Simulation summary

According to DFT (r2SCAN), CuF₆Nb (space group P3̄1c, No. 163) has an electron density of states mass of 12 m_e, an effective density of conduction states at 300 K of 1e+21 per cm³, a distance to the next conduction band of 0.00 eV, a hole mass of 8.9 m_e, a hole density of states mass of 22 m_e and an effective density of valence states at 300 K of 2.6e+21 per cm³.

According to r2SCAN+rVV10, ORb₂S₂Si (space group C2/m, No. 12) has an electron density of states mass of 0.39 m_e, an effective density of conduction states at 300 K of 6.2e+18 per cm³, a distance to the next conduction band of 0.97 eV, a hole mass of 7.7 m_e, a hole density of states mass of 11 m_e and an effective density of valence states at 300 K of 9.4e+20 per cm³.

According to DFT (r2SCAN), CsK₂O₄Rh (space group I4̄2m, No. 121) has an electron density of states mass of 12 m_e, an effective density of conduction states at 300 K of 1.1e+21 per cm³, a distance to the next conduction band of 0.00 eV, a hole mass of 8.3 m_e, a hole density of states mass of 14 m_e and an effective density of valence states at 300 K of 1.4e+21 per cm³.

At the DFT (r2SCAN) level, CCuNa₂O₇S (space group P2₁/m, No. 11) shows an electron density of states mass of 22 m_e, an effective density of conduction states at 300 K of 2.7e+21 per cm³, a distance to the next conduction band of its spin of 0.00 eV, a distance to the conduction bottom of the other spin of 2.94 eV, a hole mass of 2.3 m_e and a hole density of states mass of 7.2 m_e.